DFT results

Q: What does RPBE//rev-vdW-DF2 give for the reaction CHOH* → CH* + OH* on Ru(10-15)?
A: The E_a from the adsorbed reactant is 0.84 eV.

Q: What does r2SCAN+rVV10//rev-vdW-DF2 give for the surface reaction HCO_ads → CH_ads + O_ads on Mo(110) with 10.7 × 10¹⁴ cm⁻² of preadsorbed O (A = 1.12 nm²) (remark: the same calculation in rev-vdW-DF2 missed its lab check on clean surfaces' barriers; the layer has a lower arrangement that the search missed; the barrier may be far too high, as the path may not begin at the reactant's lowest pose)?
A: The E_a from the adsorbed reactant is 1.41 eV, the activation energy of the reverse reaction from the separately adsorbed products is 2.85 eV and the transition-state destabilisation relative to the clean surface, both energies referenced to the gas (positive = less stable) is 1.55 eV.